First-principles data

BEEF-vdW run on orthorhombic TaPSe (Immm) finished: DOS within ~0.2 eV of EF = 0.368 states/eV per atom
evGW0@r2SCAN run on orthorhombic InAlPAs (Pmm2), -0.75% uniaxial strain parallel to [001] finished: calculated Eg (direct) = 1.749 eV
evGW@r2SCAN run on orthorhombic GaAl2Sb3 (Imm2) finished: calculated Eg (direct) = 1.898 eV
SevenNet-0 (machine-learned potential) run on BaVNiAs2 (I-4m2) finished: VRH shear modulus G = 16.79 GPa, Young's modulus E in the Hill approximation = 45.43 GPa, elastic constant C11 = 71.74 GPa, elastic constant C12 = 41.26 GPa, elastic constant C13 = 43.61 GPa, elastic constant C33 = 64.23 GPa
PET-OMAD-S (machine-learned potential) run on orthorhombic Ca2AgAu (Amm2) finished: V/N = 25.0 Å3/atom
DFT-r2SCAN run on trigonal CdHgSSe (P3m1) finished: a = 4.266 Å, c lattice constant = 20.89 Å, density ρ = 6.417 g/cm³, average nearest-neighbour interatomic distance = 2.592 Å
DFT-HSE06 run on tetragonal HfTi2AlB (P4/mmm) (remark: without LO-TO splitting) finished: maximum zone-center phonon frequency (no LO-TO splitting) = 717 cm-1
HSE12s+SOC run on A15 Cr3Si finished: DOS within ~0.4 eV of EF = 0.473 states/eV per atom
DFT-HSE06 run on L12 MnNi3 (Pm-3m) finished: DOS within ~0.2 eV of EF = 0.305 states/eV per atom, spin polarization near the Fermi level = -22.28 %, maximum spin magnetic moment on a single atom = 3.945 μB; vs experiment: ordered moment 3.2 μB (for Mn, ordered alloy)
DFT-PBEsol run on Cd2OTe (P3m1), at 1 GPa (remark: without LO-TO splitting) finished: maximum zone-center phonon frequency (no LO-TO splitting) = 416 cm-1
DFT-r2SCAN run on Ga3BAs4 (P-4m2) (remark: without LO-TO splitting) finished: maximum zone-center phonon frequency (no LO-TO splitting) = 582 cm-1
DFT-r2SCAN run on orthorhombic ordered AlAs0.25Sb0.75 (Amm2), at a pressure of 1 GPa finished: V/N = 27.4 Å3/atom
DFT (LDA) run on rhombohedral CdZnSeTe (R3m), constrained to the HgZnSeTe lattice finished: calculated band-gap energy = 0.00 eV
DFT-PBEsol run on orthorhombic Sc4Sb3Se (Pmm2) finished: DOS within ~0.2 eV of EF = 0.429 states/eV per atom, VRH shear modulus G = 42.83 GPa, Young's modulus E in the Hill approximation = 107.7 GPa, Poisson's ratio (Voigt–Reuss–Hill average) = 0.257, longitudinal sound velocity vl (polycrystalline) = 4.909 km s⁻¹, vt (polycrystal) = 2.807 km s⁻¹
DFT-PBEsol run on hexagonal SnFe3Ge2 (P6/mmm) finished: magnetic moment = 0.56 Bohr magnetons per atom
DFT-r2SCAN run on orthorhombic CaMgY4O8 (Amm2) finished: mean interatomic distance between magnesium and its 2 nearest neighbouring atoms = 2.079 Å
r2SCAN+rVV10 run on rhombohedral GaAl2BP4 (R3m), +2.4% biaxial strain in (0001), no Poisson relaxation finished: calculated Eg (direct) = 1.032 eV
HSE06+D3 run on hexagonal H (P6_3/mmc), at a pressure of 1 GPa (remark: doubtful: two programs disagree under rVV10) finished: V/N = 8.5 Å3/atom
DFT-PBEsol run on cubic Y3AlO (Pm-3m) finished: bulk resistivity at room temperature = 24.2 uOhm cm
SevenNet-l3i5 (machine-learned potential) run on Ti2SnO6 (P-31m) finished: elastic constant C44 = 105.3 GPa, Poisson's ratio (Voigt–Reuss–Hill average) = 0.291, longitudinal sound velocity vl (polycrystalline) = 7.819 km s⁻¹, vt (polycrystal) = 4.244 km s⁻¹, Debye temperature from elastic constants = 631.0 K
DFT-r2SCAN run on orthorhombic Hf3CP2 (Immm) finished: density ρ = 10.47 g/cm³, average nearest-neighbour interatomic distance = 2.437 Å, a = 3.483 Å, length of lattice vector b = 5.068 Å, c lattice constant = 10.95 Å, P-site bond length averaged over the 6 nearest neighbours = 2.606 Å
MACE-MPA-0 (machine-learned potential) run on SiSn (I212121) finished: V/N = 27.3 Å3/atom
DFT-r2SCAN run on trigonal HgBi2 (P-3m1) (remark: doubtful) finished: c lattice constant = 5.729 Å
rev-vdW-DF2 run on NbNi3 (Pmmn), +1.6% biaxial strain in the (010) plane finished: calculated band-gap energy = 0.00 eV
PET-OMAD-S (machine-learned potential) run on monoclinic Ta3WCN3 (Pm) (remark: without LO-TO splitting) finished: maximum zone-center phonon frequency (no LO-TO splitting) = 691 cm-1
PET-OMAD-S (machine-learned potential) run on monoclinic CdZn2SSe2 (Cm) finished: E_form = -0.67 eV per atom
BEEF-vdW run on orthorhombic SrNiAuZn2 (Cmcm) (remark: doubtful) finished: formation energy referenced to the I4/mmm phases of SrAu2Zn2 and SrNi2Zn2 = -8.616 meV atom⁻¹
DFT-PBEsol run on rhombohedral Rb4CdP2 (R-3m) (remark: doubtful) finished: mean electronic dielectric constant ε∞ = 5.038, static refractive index n(0) averaged over directions = 2.245
r2SCAN+SOC run on tetragonal TiAuIn2 (P4/mmm) finished: V/N = 19.0 Å3/atom
vdW-DF2 run on ZnO (F-43m), -0.8% biaxial strain in the (110) plane finished: strain energy per atom = 0.639 meV atom⁻¹, direction-averaged in-plane stress σip (positive for tension) = -1.649 GPa
DFT-r2SCAN run on TaPdZn2 (P4/mmm) finished: density ρ = 11.69 g/cm³, average nearest-neighbour interatomic distance = 2.663 Å, a = 2.904 Å, c lattice constant = 7.040 Å, Ta-site bond length averaged over the 12 nearest neighbours = 2.831 Å
WC run on hexagonal ordered Zr0.5Ti0.5B2 (P6/mmm), superlattice with 1/1 periodicity finished: calculated band-gap energy = 0.00 eV